DFT results

formula	space group	system	functional	remark	result
VNbSi(001) slab	No. 62	film 3.9 angstroms in thickness	N12	-	density of states N(E) averaged over approximately EF ± 0.2 eV 0.970 states/eV per atom
Au3Cu	Pm-3m	-	WC	doubtful	density of states N(E) averaged over approximately EF ± 0.2 eV 0.248 states/eV per atom
Al5Rh4Ru(101) slab	No. 123	film 8.7 angstroms in thickness	PBEsol	-	density of states N(E) averaged over approximately EF ± 0.2 eV 0.501 states/eV per atom
Bi2AuPtBa	No. 11	-	MVS	-	density of states N(E) averaged over approximately EF ± 0.2 eV 0.350 states/eV per atom
V3C(010) slab	No. 62	film 9.8 angstroms in thickness	HISS	-	density of states N(E) averaged over approximately EF ± 0.2 eV 0.439 states/eV per atom
Bi2AuSb	No. 166	-	r²SCAN+D4+SOC	-	density of states N(E) averaged over approximately EF ± 0.2 eV 0.465 states/eV per atom; mean Fermi velocity ⟨vF⟩ 10.08 10⁵ m/s
Ag2ZrHf(110) slab	No. 99	film 4.8 angstroms in thickness	v2-sregTM	-	density of states N(E) averaged over approximately EF ± 0.2 eV 1.189 states/eV per atom
Ga2Nb2Ti	-	slab model of the (100) surface, thickness: approx. 14 Å, indexing: ordered cell, substitution: Al for outermost Ga	PBEsol	-	density of states N(E) averaged over approximately EF ± 0.2 eV 0.845 states/eV per atom; spin polarisation near the Fermi level -5.70 %; largest on-site spin moment 0.413 μ_B